Simulation summary

orthorhombic SnSi6 [#65] by DFT (r2SCAN) → formation energy per atom 0.05 eV atom⁻¹
triclinic Bi4O2(SO4)S3 [#2] by r²SCAN+rVV10 → formation energy per atom -1.12 eV atom⁻¹
triclinic BiNbO5 [#2] by r²SCAN+rVV10 → formation energy per atom -1.99 eV atom⁻¹
GaRuO3 [P2/c] by DFT (r2SCAN) → formation energy per atom -1.50 eV atom⁻¹
tetragonal BeSnBi2 [#129] by r²SCAN+rVV10 → formation energy per atom 0.28 eV atom⁻¹
monoclinic MgNb2N4 [#8] by DFT (r2SCAN) → formation energy per atom -1.12 eV atom⁻¹
TcSi3 [C2/c] by DFT (r2SCAN) → formation energy per atom -0.20 eV atom⁻¹
triclinic CuNi2CrO6 [#1] by r²SCAN+U → formation energy per atom -1.31 eV atom⁻¹
orthorhombic silver metasilicate [#36] by r²SCAN+rVV10 → formation energy per atom -1.57 eV atom⁻¹
hexagonal Y4C2SBrCl [#186] by DFT (r2SCAN) → formation energy per atom -1.60 eV atom⁻¹
monoclinic Fe7Al8 [#12] by DFT (r2SCAN) → formation energy per atom -0.21 eV atom⁻¹
PtIn2Se5 [I-4m2] by r²SCAN+rVV10 → formation energy per atom -0.56 eV atom⁻¹